{"formula": "Al", "case": "(0001) film, about 14 Å thick, with Ag for the outermost Al", "xc": "HSE06", "remark": "doubtful", "density of states within about 0.2 eV of the Fermi level [states/eV per atom]": 0.317}
{"formula": "yttrium copper antimonide YCuSb2", "sg": "No. 129", "case": "(100) surface, 8.5 Å thick film", "xc": "r2SCAN", "density of states within about 0.2 eV of the Fermi level [states/eV per atom]": 0.441}
{"formula": "Nb-V-Mo compound Nb2V3Mo2", "sg": "No. 166", "case": "(10-11) surface, 11.2 Å thick film", "xc": "r2SCAN", "density of states within about 0.2 eV of the Fermi level [states/eV per atom]": 1.052}
{"formula": "Pd6Sn2Si", "sg": "P-62m", "case": "(10-10) surface, 12.0 Å film", "xc": "HSE06", "density of states within about 0.2 eV of the Fermi level [states/eV per atom]": 0.232}
{"formula": "HfCu2", "sg": "P6/mmm", "xc": "HSE06", "density of states within about 0.2 eV of the Fermi level [states/eV per atom]": 0.335, "mean Fermi velocity [10⁵ m/s]": 5.693}
{"formula": "TiNi3", "sg": "I4/mmm", "case": "(100) surface, 7.1 Å film", "xc": "r2SCAN", "density of states within about 0.2 eV of the Fermi level [states/eV per atom]": 0.848}
{"formula": "V-Ru-Ni-Ga compound VRuNiGa", "sg": "No. 119", "case": "(100) surface, 5.7 Å thick film", "xc": "r2SCAN+rVV10", "density of states within about 0.2 eV of the Fermi level [states/eV per atom]": 0.817}
{"formula": "platinum palladium silver boride PtPdAgB", "sg": "No. 160", "xc": "MGGAC", "density of states within about 0.2 eV of the Fermi level [states/eV per atom]": 0.207, "mean Fermi velocity [10⁵ m/s]": 7.878}
{"formula": "MgY2Rh3", "sg": "P-3m1", "case": "(10-10) surface, 4.0 Å film", "xc": "HSE06", "remark": "doubtful", "density of states within about 0.2 eV of the Fermi level [states/eV per atom]": 0.354}
{"formula": "NbMoO4", "sg": "I-4m2", "case": "(100) surface, 7.9 Å film", "xc": "rMS-RPBEl", "density of states within about 0.2 eV of the Fermi level [states/eV per atom]": 0.226}
{"formula": "Nb-Ni compound NbNi4", "sg": "No. 74", "case": "(001) surface, 6.1 Å thick film", "xc": "PBEsol", "density of states within about 0.2 eV of the Fermi level [states/eV per atom]": 1.153}
{"formula": "Sc-Au-Ag compound ScAuAg", "sg": "No. 107", "xc": "HSE06", "density of states within about 0.2 eV of the Fermi level [states/eV per atom]": 0.289, "mean Fermi velocity [10⁵ m/s]": 6.746}
{"formula": "Sr-Al compound SrAl", "case": "(11-20)-oriented film, ca. 9 Å thick, outermost aluminum exchanged for tin", "xc": "PBEsol", "density of states within about 0.2 eV of the Fermi level [states/eV per atom]": 0.573}
{"formula": "Co-Ga-Al compound Co2GaAl", "sg": "No. 225", "xc": "LDA", "density of states within about 0.2 eV of the Fermi level [states/eV per atom]": 0.602, "mean Fermi velocity [10⁵ m/s]": 2.848}
{"formula": "RuIr2Co", "sg": "P4/mmm", "case": "(110) surface, 5.7 Å film", "xc": "optPBE-vdW", "density of states within about 0.2 eV of the Fermi level [states/eV per atom]": 1.490, "largest spin moment on one atom [μB]": 1.276}
{"formula": "Sc2SbTe", "sg": "No. 123", "xc": "r2SCAN", "density of states within about 0.2 eV of the Fermi level [states/eV per atom]": 0.498, "mean Fermi velocity [10⁵ m/s]": 5.356}
{"formula": "Fe-Ir-Ga compound FeIrGa", "sg": "No. 189", "xc": "PBEsol+SOC", "density of states within about 0.2 eV of the Fermi level [states/eV per atom]": 0.586, "largest spin moment on one atom [μB]": 2.694, "largest orbital moment on one atom, in size [μB]": 0.119}
{"formula": "titanium tantalum aluminum carbide Ti3TaAl2C2", "sg": "No. 156", "case": "(11-20) surface, 6.1 Å thick film", "xc": "PBEsol", "density of states within about 0.2 eV of the Fermi level [states/eV per atom]": 0.641}
{"formula": "La-Ag compound La5Ag4", "sg": "No. 12", "xc": "vdW-DF-cx", "density of states within about 0.2 eV of the Fermi level [states/eV per atom]": 1.289}
{"formula": "Ca-Au-In compound Ca4Au5In", "sg": "No. 123", "xc": "HISS", "density of states within about 0.2 eV of the Fermi level [states/eV per atom]": 0.454}
{"formula": "Rh-In-Al compound Rh5InAl4", "sg": "No. 123", "case": "(110) surface, 8.4 Å thick film", "xc": "PBEsol", "density of states within about 0.2 eV of the Fermi level [states/eV per atom]": 0.461}
{"formula": "zirconium monosulfide", "sg": "No. 129", "case": "(100) surface, 16.1 Å thick film", "xc": "LDA", "density of states within about 0.2 eV of the Fermi level [states/eV per atom]": 0.555}
{"formula": "Ti-Au-Al compound TiAuAl", "case": "(11-20)-oriented film, ca. 11 Å thick, outermost aluminum exchanged for tin", "xc": "rev-vdW-DF2", "density of states within about 0.2 eV of the Fermi level [states/eV per atom]": 0.852, "spin polarisation near the Fermi level [%]": -3.58, "largest spin moment on one atom [μB]": 0.350}
{"formula": "Nb-Ru-Rh-Al compound NbRuRhAl", "sg": "No. 99", "case": "(110) surface, 6.3 Å thick film", "xc": "r2SCAN", "density of states within about 0.2 eV of the Fermi level [states/eV per atom]": 0.523}
{"formula": "Ba-Mg-Au-Zn compound BaMgAu2Zn", "case": "(100)-oriented film, roughly 9 angstroms thick", "xc": "HSE06", "density of states within about 0.2 eV of the Fermi level [states/eV per atom]": 0.482}
{"formula": "Ti4SbN2S", "sg": "P-6m2", "case": "(11-20) surface, 4.8 Å film", "xc": "r2SCAN+D3(BJ)", "density of states within about 0.2 eV of the Fermi level [states/eV per atom]": 0.544}
{"formula": "HfTa3C2As2", "sg": "No. 156", "case": "(11-20) surface, 6.6 Å thick film", "xc": "HSE06", "density of states within about 0.2 eV of the Fermi level [states/eV per atom]": 0.344}
{"formula": "Ti-Rh compound TiRh8", "case": "(110)-oriented film, around 11 Å thick, {100} surface in the parent cubic setting, substitutional Ru on the outermost Rh sites", "xc": "r2SCAN", "density of states within about 0.2 eV of the Fermi level [states/eV per atom]": 1.295}
{"formula": "Sr-Zn-In-Ga compound SrZn2InGa", "sg": "No. 107", "case": "(100) surface, 6.6 Å thick film", "xc": "LDA", "remark": "doubtful", "density of states within about 0.2 eV of the Fermi level [states/eV per atom]": 0.497}
{"formula": "Ce2Fe2O3S2", "sg": "No. 139", "xc": "r2SCAN", "density of states within about 0.2 eV of the Fermi level [states/eV per atom]": 1.083, "spin polarisation near the Fermi level [%]": 85.90, "largest spin moment on one atom [μB]": 3.155}
{"formula": "yttrium iron silicide YFeSi", "sg": "No. 129", "case": "(100) surface, 8.0 Å thick film", "xc": "PBEsol", "density of states within about 0.2 eV of the Fermi level [states/eV per atom]": 1.071, "spin polarisation near the Fermi level [%]": -32.98, "largest spin moment on one atom [μB]": 1.061}
{"formula": "Ti-Pt-Au-Cu compound TiPtAuCu", "sg": "No. 119", "xc": "WC", "remark": "doubtful: the average over energy may be far from the value at the Fermi level itself, and can even change the other way", "density of states within about 0.2 eV of the Fermi level [states/eV per atom]": 0.872}